crystal	system	theory	remark	equilibrium trap charge state with the Fermi level at E_v of GaN [e]	stable charge state at the CBM of GaN [e]
an N vacancy with added H near the interface of SiO2 on the polar faces of GaN	5.9 Å into the GaN from interface 2, the N face, (000-1), of GaN against SiO2	HSE06	one site in one model; shallow levels aren't counted; the passivant doesn't stay bonded at the defect; its depth differs with its charge	4	0.00